{"compound": "β-Si3N4", "system": "C substituting for Si, spin state with total moment 1 μB for defect charge -3 and 0 μB for defect charge -4", "method": "r²SCAN", "remark": "one charge is never the lowest (negative U); it has rearranged away from the named sites; the same atoms are lower as another defect; an unsure charge correction; such values missed their lab check", "reorganisation energy λ for q = -3, starting at the q = -4 equilibrium geometry [eV]": 2.08, "SHR in charge state -3, from the geometry of charge state -4": 47, "effective phonon energy at charge -3, -3/-4 configuration coordinate [meV]": 42, "reorganisation energy λ for q = -4, starting at the q = -3 equilibrium geometry [eV]": 1.69, "SHR in charge state -4, from the geometry of charge state -3": 30, "effective phonon energy at charge -4, -3/-4 configuration coordinate [meV]": 53}
{"compound": "clean AlN(10-10)", "system": "N atom (bonded to N, and to N of the surface) of intact adsorbed N2O, areal coverage of 1.08 per square nanometer", "method": "r2SCAN on r2SCAN+rVV10 geometries", "Bader charge on N in the ground state [e]": -0.20, "N Bader charge (core-hole state, incl. hole charge) [e]": -0.45, "adsorbate Bader electron gain in the core-hole state (overstates charge transfer)": 0.52}
{"compound": "GaAlAs2 in the P-4m2 structure with 12.5% Zn occupancy of the Ga sublattice (1.4×10²¹ cm⁻³)", "system": "long-range-ordered alloy, regularly spaced neutral dopants, constrained to the pristine r2SCAN cell, no SO coupling", "method": "r²SCAN", "remark": "the same calculation in HSE06 missed its lab check", "absorption-edge blueshift [eV]": 0.405, "hole effective mass from the plasma frequency [m₀]": 0.516, "ωp (unscreened) [eV]": 1.91}
{"compound": "3-atom Ir cluster on the bare InP(110) surface", "system": "energetically lowest form found, including reactive binding to the surface", "method": "r2SCAN+rVV10", "remark": "an atom lies within the surface; it reacts with the surface, and a lower structure may well be missing", "net Bader charge of the cluster [e]": -1.33, "net Hirshfeld spin moment of the cluster [μ_B]": 0.4}
{"compound": "ordered Hf0.5Zr0.5O2", "space_group": "Pc", "system": "complex of Mg substituting for Hf and Si substituting for Hf, polar orthorhombic phase, Hf and Zr in alternate (001) planes, charge -1, spin 1/2, about C1 symmetry, nucleus: Mg with 6 O at 2.02 to 2.42 Å, part of the defect, 5.24 Å from the atom with the most spin", "method": "HSE", "remark": "this charge is never the stable one", "e²qQ/h for ²⁵Mg [MHz]": 5.13, "electric field gradient asymmetry parameter": 0.77, "Voronoi atomic spin population ρ [electrons]": 0.000}
{"compound": "amorphous In-Zn-O with In:Zn = 2:1", "system": "O atom (bonded to 2 In and 2 Zn; 3.78 Å from the defect) at an O vacancy (charge +2; the missing O was bonded to 2 In and 1 Zn; nearest metals In at 2.4 Å, Zn at 2.6 Å, In at 2.8 Å, In at 3.0 Å and In at 3.1 Å)", "method": "HSE06 on r2SCAN geometries", "remark": "such values missed their lab check; a learned potential made the glass", "NQCC C_Q for ¹⁷O [MHz]": 2.35}
{"compound": "Si", "system": "complex of In at a substitutional site and Se at a substitutional site, spin state with total moment 0 μB for defect charge +1 and 1 μB for defect charge 0", "method": "HISS", "remark": "this method missed its lab check", "E(1+/0) - E_VBM [eV]": 1.22, "E_CBM - E(1+/0) [eV]": 0.20}
{"compound": "homogeneous gas-phase protolytic reaction between Ta(NH2)3Cl2 and NH3 producing Ta(NH2)4Cl and HCl", "method": "ωB97X-D3(BJ)", "length of the first reactant's tantalum–chlorine bond undergoing reaction [Å]": 2.36, "Ta-Cl Mayer BO (reacting bond, reactant 1)": 1.00, "first reactant's Hirshfeld charge on tantalum [e]": 0.71, "H–N interatomic distance for the bond undergoing reaction in the second reactant [Å]": 1.01, "H–N Mayer bond order in the second reactant (reacting bond)": 1.00}